Calculations on rhombohedral Rh$_{2}$Tc [#166] with r²SCAN yield a calculated band gap of 0.00 eV. Calculations on rhombohedral Ag$_{4}$BaSb$_{2}$ [#166] with r²SCAN yield a calculated band gap of 0.00 eV. With HSE, we obtain for rhombohedral AlZn$_{3}$SbTe$_{3}$ [#160] a calculated band gap of 1.88 eV. With r²SCAN, we obtain for trigonal MgY$_{4}$Si$_{3}$ [#162] a calculated band gap of 0.00 eV. With GW (G0W0@r2SCAN), we obtain for alpha-ZrNBr a calculated band gap of 3.08 eV. With HSE, we obtain for rhombohedral Tl$_{3}$SbS$_{3}$ [#160] a calculated band gap of 1.02 eV. Experimentally, it has a band gap of 1.48 eV (direct). With HSE, we obtain for cubic CaLiN [#216] a calculated band gap of 3.36 eV. Calculations on rhombohedral BiAgS$_{2}$ [#166] with HSE yield a calculated band gap of 1.11 eV. In experiments on BiAgS2 (phase not stated), the optical gap is 0.9 eV (reflectivity). With r²SCAN, we obtain for CaZnGe2O6 [R3] a calculated band gap of 4.03 eV. Calculations on orthorhombic GeSb$_{2}$ [#62] with r²SCAN yield a calculated band gap of 0.08 eV. With HSE, we obtain for monoclinic Pb$_{2}$C$_{2}$O$_{4}$Br$_{2}$ [#12] a calculated band gap of 3.96 eV. Calculations on rhombohedral Na$_{2}$Ba$_{4}$O$_{6}$ [#160] with HSE yield a calculated band gap of 3.67 eV. Calculations on cubic LiSbSe$_{2}$ [#227] (start: r²SCAN) with GW (G0W0@r2SCAN) yield a calculated band gap of 1.67 eV. Calculations on trigonal SnCdTeO$_{6}$ [#149] with DD-r2SCANH with spin-orbit coupling yield a calculated band gap of 4.58 eV. With HSE, we obtain for monoclinic KIBrCl [#12] a calculated band gap of 2.70 eV. With HSE, we obtain for KCu3Te2 [C2/m] a calculated band gap of 1.10 eV. With HSE, we obtain for monoclinic FeSbSe [#14] a calculated band gap of 1.17 eV. With HSE, we obtain for SmMnO3 [Pnma] (remark: 4f levels left out) a calculated band gap of 2.65 eV. With r2SCAN+rVV10, we obtain for Ga4P4Se3S13 [P1] a calculated band gap of 2.37 eV. With HSE, we obtain for rhombohedral HgSrS$_{2}$ [#166] a calculated band gap of 3.17 eV. Calculations on Tl3BO3 [P63/m] with HSE yield a calculated band gap of 2.10 eV. With GGA-PBEsol, we obtain for tetragonal Ga$_{9}$BaK$_{2}$ [#119] a calculated band gap of 0.00 eV. Calculations on LaSeBr [Pca21] with r2SCAN+rVV10 yield a calculated band gap of 2.64 eV. With HSE, we obtain for Ta2Pd2GaAl [P-4m2] a calculated band gap of 0.67 eV.